{"formula": "(2×2)-O_hcp/Ru(0001) at θ_O = 0.25", "case": "C atom (in C8H20N2Si; bonded to 3 H and C; C-C 1.53 Å; one of 5 alike) of reacted SiH2(NHtBu)2 (split into C8H20N2Si (on O and Ru) and 2 × H (on Ru)), areal coverage of 0.57 per square nanometer", "xc": "r2SCAN on r2SCAN+rVV10 geometries", "remark": "other products may be lower", "net Bader charge of the carbon atom in the ground state [e]": -0.06, "final-state Bader charge of C, including the core-hole charge [e]": -1.11, "adsorbate's uptake of Bader electrons in response to core ionisation (overstates the charge transfer)": 0.32, "CLS_max − CLS_min for C 1s over like atoms (initial state) [eV]": 0.68}
{"formula": "(101) face of alpha-cristobalite SiO2 with 2.4 O-bound trimethylsilyl groups and 2.4 OH groups per square nanometre", "case": "C atom (in a molecule with no bond to the surface; bonded to 3 H and N; one of 6 alike) of intact adsorbed ZrCp(NMe2)3, areal coverage of 0.61 per square nanometer", "xc": "r2SCAN on r2SCAN+rVV10 geometries", "remark": "one of several forms of this termination", "net Bader charge of the carbon atom in the ground state [e]": 0.40, "final-state Bader charge of C, including the core-hole charge [e]": -0.73, "adsorbate's uptake of Bader electrons in response to core ionisation (overstates the charge transfer)": 0.04, "CLS_max − CLS_min for C 1s over like atoms (initial state) [eV]": 0.22}
{"formula": "clean (-111) face of ZrO2 in the monoclinic phase", "case": "C atom (bonded to O and W, and to O of the surface) of intact adsorbed W(CO)6, areal coverage of 0.75 per square nanometer", "xc": "r2SCAN on r2SCAN+rVV10 geometries", "remark": "less sure, as electrons probably drifted into a level that the hole pulls down", "final-state Bader charge of C, including the core-hole charge [e]": 0.38, "adsorbate's uptake of Bader electrons in response to core ionisation (overstates the charge transfer)": 0.71}
{"formula": "H-terminated Si(100)-(2×1) (one H per dimer atom)", "case": "C atom (in C5H5Mn; bonded to H, 2 C and Mn; one of 5 alike) of the adsorbed product of the step Si-H* + MnCp2 → Si-Mn(C5H5)* + CpH, areal coverage of 0.85 per square nanometer", "xc": "r2SCAN on r2SCAN+rVV10 geometries", "remark": "the product may have lower forms", "net Bader charge of the carbon atom in the ground state [e]": -0.18, "final-state Bader charge of C, including the core-hole charge [e]": -1.24, "adsorbate's uptake of Bader electrons in response to core ionisation (overstates the charge transfer)": 0.28}
{"formula": "non-crystalline Al2O3 carrying 7.2 fluorine atoms per nm² of surface", "case": "C atom (bonded to H, 2 C and Pt, and to Al of the surface) of intact adsorbed Pt(MeCp)Me3, areal coverage of 0.90 per square nanometer", "xc": "r2SCAN on r2SCAN+rVV10 geometries", "remark": "one small patch, and a learned potential made the glass; the surface is metastable, as it has a lower form", "net Bader charge of the carbon atom in the ground state [e]": -0.42, "final-state Bader charge of C, including the core-hole charge [e]": -1.33, "adsorbate's uptake of Bader electrons in response to core ionisation (overstates the charge transfer)": 0.09}
{"formula": "bare 4H-SiC(11-20)", "case": "C atom (bonded to H and 2 C, and to Si of the surface) of intact adsorbed pyridine, areal coverage of 0.93 per square nanometer", "xc": "r2SCAN on r2SCAN+rVV10 geometries", "net Bader charge of the carbon atom in the ground state [e]": -0.63, "final-state Bader charge of C, including the core-hole charge [e]": -1.35, "adsorbate's uptake of Bader electrons in response to core ionisation (overstates the charge transfer)": 0.42}
{"formula": "F-terminated m-HfO2(-111) (18.3 F nm⁻²)", "case": "C atom (bonded to 3 H, and to Hf of the surface) of intact adsorbed AlMe3, areal coverage of 0.76 per square nanometer", "xc": "r2SCAN on r2SCAN+rVV10 geometries", "remark": "the surface is metastable, as it has a lower form; partly dissociated, with a bond stretched by over 18%; at best metastable, as a reacted form is lower; a bond of the surface opens", "net Bader charge of the carbon atom in the ground state [e]": -0.56, "final-state Bader charge of C, including the core-hole charge [e]": -1.34, "adsorbate's uptake of Bader electrons in response to core ionisation (overstates the charge transfer)": 0.26}
{"formula": "bare β-Si3N4(0001)", "case": "C atom (in C4F5; bonded to 2 F and 2 C) of reacted octafluorocyclobutane (split into C4F5 (on N and Si) and 3 × F (on Si)), coverage 0.67 per nm²", "xc": "r2SCAN on r2SCAN+rVV10 geometries", "remark": "the surface is metastable, as it has a lower form; other products may be lower", "net Bader charge of the carbon atom in the ground state [e]": 0.98}
{"formula": "clean (110) surface of tungsten", "case": "C atom (bonded to 3 H and N; one of 8 alike) of intact adsorbed Ti(NMe2)4, areal coverage of 0.88 per square nanometer", "xc": "r2SCAN on r2SCAN+rVV10 geometries", "remark": "at best metastable, as a reacted form is lower", "net Bader charge of the carbon atom in the ground state [e]": 0.46, "CLS_max − CLS_min for C 1s over like atoms (initial state) [eV]": 0.52}
{"formula": "AlN(0001) surface with three F atoms per four surface Al atoms", "case": "C atom (bonded to 3 H and Al, and to Al of the surface) of intact adsorbed AlMe2Cl, areal coverage of 1.00 per square nanometer", "xc": "r2SCAN on r2SCAN+rVV10 geometries", "remark": "the slab has an unscreened polarization field; at best metastable, as a reacted form is lower; a bond of the surface opens", "net Bader charge of the carbon atom in the ground state [e]": -1.18, "final-state Bader charge of C, including the core-hole charge [e]": -1.61, "adsorbate's uptake of Bader electrons in response to core ionisation (overstates the charge transfer)": 0.18}